First-principles data

According to r2SCAN+rVV10, MoF6 adsorbed on a full inhibitor layer of acetylacetone (enol) (bound by Hacac → C5H7O2* + H*; 0.7 per nm²) on amorphous SiO2 with 4.1×10¹⁴ OH/cm² (1.45 nm² periodic slab model) (remark: not checked against measurements; one patch of a glass that a learned potential made; the slab has a lower form) has a molecular adsorption energy (negative if bound) of -0.73 eV. At the r2SCAN+rVV10 level, tricarbonyl(1,3-cyclohexadiene)ruthenium adsorbed on a full inhibitor layer of acetic acid (bound by AcOH → C2H3O2* + ½ H2; 7.6 per nm²), less one molecule per cell, on clean Ru(0001) (1.57 nm² periodic slab model) (remark: not checked against measurements) shows a molecular adsorption energy (negative if bound) of -0.52 eV. According to optB88-vdW//r2SCAN+rVV10, (cyclopentadienyl)tris(dimethylamido)hafnium adsorbed on a full inhibitor layer of butylamine (bound by BuNH2 → C4H11N*; 1.7 per nm²), less one molecule per cell, on amorphous Si3N4 with 4.3×10¹⁴ cm⁻² NH2 and 4.3×10¹⁴ cm⁻² NH (1.16 nm² periodic slab model) (remark: not checked against measurements; one patch of a glass that a learned potential made; the slab has a lower form) has a molecular adsorption energy (negative if bound) of -1.46 eV. According to optB88-vdW//r2SCAN+rVV10, H2 adsorbed on a full inhibitor layer of pyridine (bound by pyridine → C5H4N* + ½ H2; 4.7 per nm²) on clean W(110) (1.48 nm² periodic slab model) (remark: r2SCAN+rVV10 missed its lab check on layers' densities and losses) has a molecular adsorption energy (negative if bound) of -0.08 eV.